Calculated properties

CCSD(T)//ωB97X-D3(BJ) gives the gas-phase dissociation S(OEt)2 → S(OEt) + OEt (remark: not checked against measurements; a structure keeps a stray imaginary mode) a BDE at 0 K of 2.76 eV. PBE0-D3(BJ)//ωB97X-D3(BJ) predicts that the gas-phase dissociation RuH(iPr-amd)(CO)2 → RuH(iPr-amd)(CO) + CO (iPr-amd: N,N'-diisopropylacetamidinato) (remark: not checked against measurements) has a BDE at 0 K of 2.41 eV. B2GP-PLYP-D3(BJ)//ωB97X-D3(BJ) gives the gas-phase dissociation AsMe2(NEt2) → AsMe(NEt2) + CH3 (remark: not checked against measurements) a BDE at 0 K of 2.50 eV. B2GP-PLYP-D3(BJ)//ωB97X-D3(BJ) gives the gas-phase dissociation SeCl(OtBu) → Se(OtBu) + Cl (remark: not checked against measurements) a BDE at 0 K of 2.56 eV. B2GP-PLYP-D3(BJ)//ωB97X-D3(BJ) gives the gas-phase dissociation MnCp(CO)(CNMe) → MnCp(CO) + CNMe (CNMe: methyl isocyanide) (remark: not checked against measurements; a ground state's spin is unsure; spin-contaminated) a BDE at 0 K of 1.29 eV. ωB97M-V//ωB97X-D3(BJ) gives the gas-phase dissociation Ga(NH2)(NHtBu)2 → Ga(NHtBu)2 + NH2 (remark: not checked against measurements) a BDE at 0 K of 3.79 eV. CCSD(T)//ωB97X-D3(BJ) gives the gas-phase dissociation MoCl3(OEt) → MoCl2(OEt) + Cl (remark: not checked against measurements) a BDE at 0 K of 3.34 eV. B2GP-PLYP-D3(BJ)//ωB97X-D3(BJ) predicts that the gas-phase dissociation VPhCl3 → VPhCl2 + Cl (remark: not checked against measurements) has a BDE at 0 K of 3.66 eV. B2GP-PLYP-D3(BJ)//ωB97X-D3(BJ) predicts that the gas-phase dissociation TaO(OH)(OtBu)2 → Ta(OH)(OtBu)2 + O (remark: not checked against measurements) has a BDE at 0 K of 8.08 eV. ωB97M-V//ωB97X-D3(BJ) gives the gas-phase dissociation V(NtBu)H3 → VH3 + NtBu (remark: not checked against measurements; unsure, as CCSD(T) disagrees; the double hybrid and the other functionals disagree) a BDE at 0 K of 3.86 eV. ωB97M-V//ωB97X-D3(BJ) gives the gas-phase dissociation SeCl(NHtBu) → Se(NHtBu) + Cl (remark: not checked against measurements) a BDE at 0 K of 2.54 eV. CCSD(T)//ωB97X-D3(BJ) predicts that the gas-phase dissociation La(NHMe)3 → La(NHMe)2 + NHMe (remark: not checked against measurements) has a BDE at 0 K of 3.65 eV.